Compound; Space group; System; Theory; Mean outward displacement of first-shell atoms from the defect site [Å]; Displacement d_max of the most displaced host atom [Å]
Sr2Fe3O3S2; Pbam; neutral O vacancy (6-fold site), 40-atom cell; GGA-PBEsol; 0.081; 0.117
VMg₆CaO₈; P4/mmm, no. 123; neutral missing oxygen atom (next to 1 Ca and 5 Mg), calculated in a cell of 32 atoms; r2SCAN meta-GGA; 0.015; 0.035
SrZrO₃ (strontium zirconate); C2/m, no. 12; neutral missing zirconium atom, calculated in a cell of 40 atoms; GGA-PBEsol; 0.214; 0.770
MgCd3S3Se; Pm; neutral Cd vacancy (site 2 of 3), 32-atom cell; r2SCAN meta-GGA; -0.409; 0.883
Ag₄CaP₂; P4₂/mnm, no. 136; neutral missing silver atom, calculated in a cell of 28 atoms; r2SCAN meta-GGA; -0.069; 0.247
AlSBr; C2/m; neutral S-on-Br antisite, 36-atom cell; r2SCAN+D3(BJ); -0.034; 1.241
H4NI; P4/nmm; neutral H vacancy, 48-atom cell; HSE06+D3; -0.507; 0.590
TlNaCs₂F₆; Fm3̄m, no. 225; neutral missing sodium atom, calculated in a cell of 40 atoms; r2SCAN meta-GGA; 0.083; 0.083
In₂Au₄Sb; P2₁/m, no. 11; neutral missing gold atom (7-fold site), calculated in a cell of 28 atoms; r2SCAN meta-GGA; -0.099; 0.324
Ga₂NiRh₄Y; P4/mmm, no. 123; neutral gallium-on-yttrium antisite, calculated in a cell of 32 atoms; r2SCAN meta-GGA; -0.086; 0.153
Al₂BaSe₂Te₂; Cccm, no. 66; neutral missing aluminum atom, calculated in a cell of 28 atoms; HSE06 hybrid DFT; -0.193; 1.536
Pd3Se4; R-3m; neutral Se vacancy (site 2 of 2), 28-atom cell; r2SCAN+rVV10; -0.008; 1.088
TiZrHfTe₆; P3m1, no. 156; neutral missing hafnium atom, calculated in a cell of 36 atoms; r2SCAN+D3(BJ); -0.031; 0.063
Ba2AuGa3Al4; P-4m2; neutral Al-on-Ga antisite (4-fold site), 30-atom cell; r2SCAN meta-GGA; 0.040; 0.118
PtAl8; I4/mmm; neutral Al vacancy (next to 11 Al and 1 Pt), 27-atom cell; r2SCAN meta-GGA; -0.026; 0.129
Ga₅MoSc₂; I4mm, no. 107; neutral missing molybdenum atom, calculated in a cell of 32 atoms; r2SCAN meta-GGA; 0.001; 0.368
H₂ZnSO₅; C2/c, no. 15; neutral missing sulfur atom, calculated in a cell of 36 atoms; r2SCAN meta-GGA; -0.183; 0.238
Mg2Rh5NiB2; P4/mbm; neutral Ni vacancy, 40-atom cell; r2SCAN meta-GGA; -0.053; 0.116
Zr₃Hf; Pmm2, no. 25; neutral zirconium-on-hafnium antisite, calculated in a cell of 32 atoms; r2SCAN meta-GGA; 0.011; 0.013
AuPd₆Sb₂; C2/m, no. 12; neutral missing gold atom, calculated in a cell of 36 atoms; r2SCAN meta-GGA; -0.092; 0.422
Ti₂MgC; R3̄m, no. 166; neutral magnesium-on-titanium antisite, calculated in a cell of 28 atoms; r2SCAN meta-GGA; 0.070; 0.070
YK₂SbS₄; P2/m, no. 10; neutral missing potassium atom (site 1 of 2), calculated in a cell of 32 atoms; r2SCAN meta-GGA; 0.072; 0.090
SnNiTe₄; P2/m, no. 10; neutral missing tin atom, calculated in a cell of 24 atoms; GGA-PBEsol; -0.067; 0.242
Ag₅Pd₇; Pmm2, no. 25; neutral missing silver atom (next to 5 Ag and 7 Pd), calculated in a cell of 36 atoms; r2SCAN meta-GGA; -0.043; 0.148